Computed values

CuCr₂WO₈ (copper chromium tungsten oxide) [Cmmm, no. 65] | r²SCAN+U | enthalpy of formation: -1.84 eV atom⁻¹
Ag₂BiV₃S₆ (silver bismuth vanadium sulfide) [P6̄2m, no. 189] | DFT-r2SCAN | enthalpy of formation: -0.80 eV atom⁻¹